Computed values

| Formula | System | Method | Remark | Result |
|---|---|---|---|---|
| alpha-cristobalite SiO2 (101) surface, single silanol coverage 4.9 /nm² | reaction O-TaCl4* + SiH4 → O-TaHCl3* + SiH3Cl (ligand swap with a co-reactant; following O-H* + TaCl5 → O-TaCl4* + HCl; the grafted Ta is bonded to one O and one OH of the surface), 1.63 nm² cell | transition-state theory on rev-vdW-DF2//r2SCAN+rVV10 | not checked against measurements | log10 of the gas-surface reaction rate in s⁻¹ per free site at a reactant gas pressure of 1 Torr and 100 °C -7.5; log10 of the gas-surface reaction rate in s⁻¹ per free site at a reactant gas pressure of 1 Torr and 200 °C -5.2; log10 of the gas-surface reaction rate in s⁻¹ per free site at a reactant gas pressure of 1 Torr and 300 °C -3.7; log10 of the gas-surface reaction rate in s⁻¹ per free site at a reactant gas pressure of 1 Torr and 400 °C -2.6; base-10 logarithm of the rate constant (s⁻¹) at 100 °C, with the adsorbed state as the initial state -1.6; base-10 logarithm of the rate constant (s⁻¹) at 200 °C, with the adsorbed state as the initial state 1.2 |
| dimer-reconstructed Si(100)-(2×1) surface with each dimer atom capped by one Cl | etch step (*Si)2(*SiCl)Si• + CH3Cl(g) → (*Si)2(*SiCl)SiCl + CH3(g) (the dangling bond taking Cl from CH3Cl), 1.18 nm² cell | transition-state theory on rev-vdW-DF2//r2SCAN+rVV10 | r2SCAN+rVV10 missed its lab check on barriers; semilocal DFT tends to lower or remove radicals' barriers | log10 of the rate of passing over the activation barrier in s⁻¹ per available site, gas reactant at 1 Torr, 25 °C 3.7; log10 of the rate of passing over the activation barrier in s⁻¹ per available site, gas reactant at 1 Torr, 250 °C 3.4; log10 of the rate of passing over the activation barrier in s⁻¹ per available site, gas reactant at 1 Torr, 600 °C 3.4; base-10 logarithm of the forward rate constant in s⁻¹ at 25 °C, with the adsorbed state as the initial state 9.5; base-10 logarithm of the forward rate constant in s⁻¹ at 250 °C, with the adsorbed state as the initial state 10.7; base-10 logarithm of the forward rate constant in s⁻¹ at 600 °C, with the adsorbed state as the initial state 11.4 |
| Ge(111) with one Cl on each top Ge atom | etch step (*Ge)3GeCl + H(g) → (*Ge)2GeHCl + *Ge• (H• breaking the Ge-Ge back bond), 1.25 nm² cell | transition-state theory on r2SCAN+rVV10 | this method missed its lab check on barriers; semilocal DFT tends to lower or remove radicals' barriers; the saddle may be that of another motion | log10 of the rate of passing over the activation barrier in s⁻¹ per available site, gas reactant at 1 Torr, 25 °C 3.4; log10 of the rate of passing over the activation barrier in s⁻¹ per available site, gas reactant at 1 Torr, 250 °C 4.2; log10 of the rate of passing over the activation barrier in s⁻¹ per available site, gas reactant at 1 Torr, 600 °C 4.6 |
| Si0.5Ge0.5(100)-(2×1) with its dimer atoms each bearing one H | etch step (*Ge)2(*SiH)GeH + H2O(g) → (*Ge)2GeH(OH) + *SiH2 (H2O breaking the Ge-Si dimer bond), 1.22 nm² cell | transition-state theory on ωB97M-V//r2SCAN+rVV10 | r2SCAN+rVV10 missed its lab check on barriers; one random arrangement of the alloy | log10 of the rate of passing over the activation barrier in s⁻¹ per available site, gas reactant at 1 Torr, 25 °C -22.2; log10 of the rate of passing over the activation barrier in s⁻¹ per available site, gas reactant at 1 Torr, 250 °C -11.4; log10 of the rate of passing over the activation barrier in s⁻¹ per available site, gas reactant at 1 Torr, 600 °C -5.5; base-10 logarithm of the forward rate constant in s⁻¹ at 25 °C, with the adsorbed state as the initial state -16.7; base-10 logarithm of the forward rate constant in s⁻¹ at 250 °C, with the adsorbed state as the initial state -4.5 |